Simulation summary

* In₂Al₄As₃Sb₃ (P1), sulfur substitutional on arsenic (S_As) (next to 3 Al and 1 In), 1 out of 6: r²SCAN calculated widest gap near the Fermi level 0.315 eV, calculated gap between filled and empty levels 0.000 eV
* BaCaCuBiO₅ (P4mm), neutral calcium on the barium site (Ca_Ba), 36 atoms per supercell: r²SCAN density of states within about 0.4 eV of the Fermi level 0.210 states/eV per atom, net spin moment of the cell 0.000 μB, largest spin moment on one atom 0.000 μB
* Co₂Pd₃Ni₃ (Cm), neutral nickel on the palladium site (Ni_Pd) (next to 4 Co, 5 Ni and 3 Pd), pure-element reservoirs, 24-atom supercell: SOGGA (remark: doubtful: it includes the strain energy of another functional's geometry) defect formation energy 0.2 eV
* Mg₄HfAg₅(1 0 1) surface (P4/mmm), film thickness 9.4 Å: MACE-MPA-0 (machine-learned potential) surface energy 1.1 J/m²
* In2GaAlTe4 (C2), (100) surface, 17.6 Å film: HISS calculated band gap 1.4 eV
* CsScCdBr6 (P312), Se substituting for Br, 1 in 18: PBEsol net spin moment of the cell 1 μB, largest spin moment on one atom 0.511 μB
* MgB₄ (magnesium tetraboride) (Pnma), scandium substitutional on magnesium (Sc_Mg), 1 out of 8: PBEsol substitution energy -0.9 eV
* CdHgZnSe₃(0 1 0) surface (Cm), film thickness 4.2 Å: r²SCAN calculated band gap 2.0 eV
* Ca₂HfPt₄Ga₃ (P4̄m2), neutral platinum vacancy defect (Vac_Pt) (site 1 of 3), 30 atoms per supercell: r²SCAN density of states within about 0.4 eV of the Fermi level 0.514 states/eV per atom
* MnBiSe₂I (C2/m), silicon substitutional on bismuth (Si_Bi), 16.7% Si-doped: r2SCAN+rVV10 (remark: not the ground state; doubtful) calculated widest gap near the Fermi level 0.694 eV, calculated gap between filled and empty levels 0.694 eV
* MgZnAgF₅ (Cmc2₁): HSE06 calculated band gap 3.9 eV
* OsOCl₂ (Immm), 2D sheet, 3-layer stack: HSE06+D3(BJ) (remark: doubtful) work function 5.4 eV
* Lu5ScZn5Si (Cmm2): vdW-DF-cx (remark: doubtful: it includes the strain energy of another functional's geometry) energy of mixing from Sc6Zn5Si and Lu6Zn5Si in the Cmmm structure 2.763 meV/atom
* Ti₉MnGe₇ (P3), close dopant pair: PET-OMat-S (machine-learned potential) interaction energy of the pair (negative for attraction) 0.096 eV
* La2CuO4 (Cmce), Ga substituting for Cu, 1 in 4: optB88-vdW density of states within about 0.4 eV of the Fermi level 0.078 states/eV per atom
* WSi₇GeC₇ (Cm), close dopant pair: PBEsol density of states within about 0.4 eV of the Fermi level 0.212 states/eV per atom
* TiMo₂TaSi₄ (Pmm2), neutral silicon vacancy defect (Vac_Si) (next to 2 Mo, 6 Si, 2 Ta and 2 Ti), pure-element reservoirs, 32-atom supercell: HSE06 (remark: doubtful: it includes the strain energy of another functional's geometry) defect formation energy 2.1 eV
* RhPdCuAl (F4̄3m), neutral copper on the aluminum site (Cu_Al), 32 atoms per supercell: PBEsol density of states within about 0.4 eV of the Fermi level 0.552 states/eV per atom
* Ga₂SSeTe (Cc), bromine substitutional on selenium (Br_Se), 1 out of 6: HSE06 (remark: doubtful: it includes the strain energy of another functional's geometry) substitution energy 1.6 eV
* CaLa6Te8 (I4/mmm), neutral Ca-on-La antisite, 30-atom cell: r²SCAN (remark: doubtful) density of states within about 0.4 eV of the Fermi level 0.427 states/eV per atom
* Sc₅Ru₄Rh(1 1 0) surface (P4/mmm), film thickness 6.7 Å: r2SCAN+SOC density of states within about 0.2 eV of the Fermi level 0.944 states/eV per atom
* TiTe₂ (titanium ditelluride) (P6₃mc): r2SCAN+D3(BJ)-ATM+SOC energy of formation -0.8 eV per atom [experiment: TiTe2 (P-3m1): formation enthalpy -50.9 kcal/mol]
* MgLaRhSi₂ (I4̄m2), tin substitutional on silicon (Sn_Si), 1 out of 10: optB88-vdW density of states within about 0.4 eV of the Fermi level 0.504 states/eV per atom
* theta-alumina, chromium substitutional on aluminum (Cr_Al) (6-fold site), 1 out of 12: r2SCAN+rVV10 (remark: doubtful: differences from other cells or methods may come from unequal k-meshes, smearings or other settings) largest spin moment on one atom 2.556 μB
* Rb₂WF₄Cl₂(0 1 0) surface (C2/m), film thickness 12.3 Å: optPBE-vdW (remark: doubtful: it includes the strain energy of another functional's geometry) surface energy 0.5 J/m²
* BaPd₄SnP₂ (P4/mmm), neutral barium vacancy defect (Vac_Ba), 32 atoms per supercell: HSE06 density of states within about 0.4 eV of the Fermi level 0.469 states/eV per atom
* CaMnCl4, Ga substituting for Mn in a sheet, 1 in 6: PBEsol electron affinity 5.1 eV
* AuCu₂SbS₄ (I4̄2m), magnesium substitutional on gold (Mg_Au), 1 out of 4: PBEsol substitution energy -2.6 eV
* Mg₄ScZn₅ (P4/mmm): HSE06 (remark: doubtful) density of states within about 0.4 eV of the Fermi level 0.319 states/eV per atom
* PbMn₂I₆ (C2/m), 2D sheet, 2-layer stack: HSE12s largest spin moment on one atom 4.769 μB
* SnTiO3 (P21/m): PBEsol+U hole mass (harmonic mean over directions) 1.461 m_e
* Sc3Pt2, (10-10) film, about 12 Å thick: HSE12s density of states within about 0.2 eV of the Fermi level 0.595 states/eV per atom